DFT results

Nb₃Co₃Ge₂Si (P6̄2m, No. 189) by DFT-PBEsol -> density 8.579 g/cc, average nearest-neighbor distance ⟨d_NN⟩ 2.438 Å, lattice parameter along the a axis 6.191 Å, cell length c 3.666 Å, mean Co-site bond distance (CN = 12) 2.653 Å
RuH₃ (Pm3̄m, No. 221) by DFT-r2SCAN -> density 7.824 g/cc, average nearest-neighbor distance ⟨d_NN⟩ 1.984 Å, lattice parameter along the a axis 2.806 Å, mean Ru-site bond distance (CN = 12) 1.984 Å
MgNb₂O₆ (P3̄1m, No. 162) by DFT-HSE06 -> density 4.876 g/cc, average nearest-neighbor distance ⟨d_NN⟩ 1.998 Å, lattice parameter along the a axis 5.166 Å, cell length c 4.511 Å, mean Nb-site bond distance (CN = 6) 1.975 Å [experimental value: MgNb2O6 (columbite, Pbcn): density = 5.04 g/cm³]
CuSc₄AlTe₈ (P4̄2m, No. 111) by DFT-PBEsol -> density 4.586 g/cc, average nearest-neighbor distance ⟨d_NN⟩ 2.650 Å, lattice parameter along the a axis 6.174 Å, cell length c 12.27 Å, mean Sc-site bond distance (CN = 4) 2.780 Å
MnFe₅PtNi (Amm2, No. 38) by DFT-PBEsol -> density 10.23 g/cc, average nearest-neighbor distance ⟨d_NN⟩ 2.450 Å, lattice parameter along the a axis 2.888 Å, unit-cell parameter b 8.169 Å, cell length c 8.093 Å, mean Ni-site bond distance (CN = 14) 2.620 Å
α-nitrogen (N), uniaxial [110] strain of -2.4% by rev-vdW-DF2 -> density 1.119 g/cc, average nearest-neighbor distance ⟨d_NN⟩ 1.111 Å, shortest N–neighbor distance in the first coordination shell 1.111 Å, maximum distance from N to its first-shell neighbors 1.111 Å, mean lateral strain ε_lat 1.115 % [experimental value: unstrained N2 (α (cubic), Pa-3): density = 1.0265 g/cm³ (low temperature)]
KAgCrO₄ (I4̄, No. 82) by DFT-HSE06 -> density 2.992 g/cc, average nearest-neighbor distance ⟨d_NN⟩ 1.885 Å, lattice parameter along the a axis 5.876 Å, cell length c 8.451 Å, mean K-site bond distance (CN = 4) 2.707 Å
Na₂TaVS₄ (P6̄2m, No. 189) by DFT-HSE06 -> density 5.005 g/cc, average nearest-neighbor distance ⟨d_NN⟩ 2.505 Å, lattice parameter along the a axis 5.757 Å, cell length c 14.09 Å